{"formula": "Ag6Mo2O7F3Cl", "sg": "P3m1", "case": "S_O defect (site 2 of 3), 1 in 14", "xc": "DFT-LDA", "remark": "doubtful: it includes the strain energy of another functional's geometry", "substitution energy [eV]": 1.78}
{"formula": "Fe12PtPd3", "sg": "Im-3m", "case": "Cd_Pd defect, 1 in 6", "xc": "r2SCAN meta-GGA", "remark": "doubtful: it includes the strain energy of another functional's geometry", "substitution energy [eV]": 1.31}
{"formula": "YPd3Al2", "sg": "P6_3/mmc", "case": "Co_Pd defect (4-fold site), 1 in 24", "xc": "r2SCAN meta-GGA", "substitution energy [eV]": 1.49}
{"formula": "Cr3Ir", "sg": "Pm-3n", "case": "Bi substituting for Ir, 1 in 8", "xc": "HSE06 hybrid DFT", "substitution energy [eV]": 2.58}
{"formula": "delta′-Ti2N", "case": "Sr_Ti defect, 1 in 20", "xc": "DFT (PBEsol)", "substitution energy [eV]": 4.31}
{"formula": "Ba2ZnBi2", "sg": "C2/c", "case": "Hg substituting for Zn, 1 in 6", "xc": "HSE06 hybrid DFT", "substitution energy [eV]": 0.24}
{"formula": "half-Heusler TiPtGe", "sg": "F-43m", "case": "Be_Pt defect, 1 in 8", "xc": "TM", "remark": "doubtful: it includes the strain energy of another functional's geometry", "substitution energy [eV]": 3.21}
{"formula": "TiIrP", "sg": "P31m", "case": "Te_P defect (9-fold site), 1 in 9", "xc": "r2SCAN meta-GGA", "substitution energy [eV]": 2.83}
{"formula": "Nb3WCr8", "sg": "P3m1", "case": "Zr_Nb defect (next to 12 Cr, 3 Nb and 1 W), 1 in 9", "xc": "optB88-vdW", "remark": "doubtful: it includes the strain energy of another functional's geometry", "substitution energy [eV]": -0.05}
{"formula": "Nb2Tl5S4Br9", "sg": "C2/m", "case": "In substituting for Tl (6-fold site), 1 in 10", "xc": "optB88-vdW", "remark": "doubtful: it includes the strain energy of another functional's geometry", "substitution energy [eV]": 0.30}
{"formula": "ScO2", "sg": "C2/m", "case": "P_O defect (next to 4 Sc), 1 in 16", "xc": "DFT (PBEsol)", "substitution energy [eV]": 4.90}
{"formula": "MgO2", "sg": "Pa-3", "case": "Zr substituting for Mg, 1 in 8", "xc": "vdW-DF-cx", "remark": "doubtful: it includes the strain energy of another functional's geometry", "substitution energy [eV]": -2.48}
{"formula": "TaSi2", "sg": "P3_212", "case": "Be_Si defect, 1 in 18", "xc": "DFT (PBEsol)", "substitution energy [eV]": 0.67}
{"formula": "Er2Sn2O7 pyrochlore", "case": "N_O defect (next to 4 Er), 1 in 28", "xc": "r2SCAN meta-GGA", "remark": "doubtful: it includes the strain energy of another functional's geometry", "substitution energy [eV]": 6.03}
{"formula": "Sc4STe5", "sg": "P-1", "case": "As substituting for Te (site 1 of 3), 1 in 15", "xc": "WC", "remark": "doubtful: it includes the strain energy of another functional's geometry", "substitution energy [eV]": 0.66}
{"formula": "Ti2GaN MAX phase", "case": "W_Ti defect, 1 in 16", "xc": "HSE06 hybrid DFT", "substitution energy [eV]": 2.45}